- ordered SbTa0.5Nb0.5S4, 2D sheet: PET-MAD-S 1.6 (machine-learned potential) ΔHf -0.72 eV per atom
- cassiterite (SnO2): RPBE+D3 ΔHf -1.63 eV per atom [experimental value: formation enthalpy = -2.006 eV/atom (rutile)]
- Au2Cu (P-3m1): WC (remark: doubtful: it includes the strain energy of another functional's geometry) ΔHf 0.00 eV per atom
- La2NiSi3 (P-6m2): LDA ΔHf -0.74 eV per atom
- Ta2O5 (Cm): MACE-MPA-0 (machine-learned potential) ΔHf -2.97 eV per atom [experimental value: Ta2O5 (phase not stated): formation enthalpy = -2062 kJ/mol]
- Cd3Hg3S3Te2Se (P31m): MS2 (remark: doubtful: it includes the strain energy of another functional's geometry) ΔHf -0.28 eV per atom
- ordered SnSi0.5Ge2.5Pb (C2): MACE-MPA-0 (machine-learned potential) ΔHf 0.14 eV per atom
- TiSO (Cmmm): PBEsol ΔHf -2.11 eV per atom
- Li2ClF (P4/mmm): PBEsol+D3(BJ) ΔHf -2.45 eV per atom
- ordered HfSe1.2Te0.8 (P3m1): r2SCAN+rVV10 (remark: doubtful: it includes the strain energy of another functional's geometry) ΔHf -1.30 eV per atom
- ZnSiO3 (R3c): SevenNet-l3i5 (machine-learned potential) ΔHf -1.99 eV per atom [experimental value: ZnSiO3 (phase not stated): formation enthalpy = -1260 kJ/mol (298 K)]
- Lu4S5O (C2): r²SCAN ΔHf -2.51 eV per atom
- monoclinic NaOH: MS2 (remark: doubtful: it includes the strain energy of another functional's geometry) ΔHf -1.35 eV per atom [experimental value: NaOH (rhombic, Cmcm): formation enthalpy = -425 kJ/mol (298 K)]
- CuInSe2 (P3m1): PBEsol ΔHf -0.35 eV per atom [experimental value: CuInSe2 (I-42d): formation enthalpy = -200 kJ/mol, or -0.52 eV/atom]
- 2H-AlP: PBEsol ΔHf -0.58 eV per atom [experimental value: AlP (F-43m): formation enthalpy = -166.5 kJ/mol (single crystal, 298 K)]
- rock-salt InN (Fm-3m): LDA (remark: doubtful: it includes the strain energy of another functional's geometry) ΔHf -0.03 eV per atom [experimental value: InN (wurtzite, P63mc): formation enthalpy = -19.3 kJ/mol]
- MgSiAsP (I212121): optB88-vdW ΔHf -0.41 eV per atom
- ordered MgAl0.5In0.5PO5 (P21): r²SCAN ΔHf -2.66 eV per atom
- Ga3AsP2 (Cmc21): PBE (remark: doubtful: it includes the strain energy of another functional's geometry) ΔHf -0.38 eV per atom
- AuCl (I41/amd): PBE ΔHf -0.25 eV per atom [experimental value: formation enthalpy = -8.6 kcal/mol (298 K)]
- tetragonal NaNbO3 (P4/mbm): LDA ΔHf -2.88 eV per atom [experimental value: NaNbO3 (orthorhombic, Pbcm): formation enthalpy = -1287 kJ/mol (298 K)]
- Pt3Te2SSe3, 2D sheet: PET-OMat-S (machine-learned potential) ΔHf -0.37 eV per atom
- rutile IrO2: r2SCAN+D3(BJ) ΔHf -0.95 eV per atom [experimental value: formation enthalpy = -241.5 kJ/mol, or -0.8343 eV/atom (298 K)]
- Mg2CdO3 (Immm): PBE ΔHf -2.08 eV per atom
- TiSnS2Se2 (Pm), 2D sheet, 1 monolayer: PET-OMAD-S (machine-learned potential) (remark: doubtful: it includes the strain energy of another functional's geometry) ΔHf -0.75 eV per atom
- BiNbC2 (R3m): PBE+D3(BJ) ΔHf 0.77 eV per atom
- SrBaPbF6 (P3m1): SevenNet-0 (machine-learned potential) ΔHf -3.38 eV per atom
- ordered AlSe0.5S0.5 (R3m), 2D sheet, 1 monolayer: PBE+D3 (remark: doubtful: it includes the strain energy of another functional's geometry) ΔHf -0.79 eV per atom
- K2BiSbO6 (R3): PBE ΔHf -1.42 eV per atom
- W3Fe3Ge2 (Pmmm): PBEsol (remark: doubtful: it includes the strain energy of another functional's geometry) ΔHf 0.14 eV per atom
- WMnCo2P2 (Pmn21): r²SCAN (remark: doubtful: it includes the strain energy of another functional's geometry) ΔHf -0.51 eV per atom
- Sb2SeSI2 (Pmn21): SevenNet-0+D3(BJ) (machine-learned potential) ΔHf -0.50 eV per atom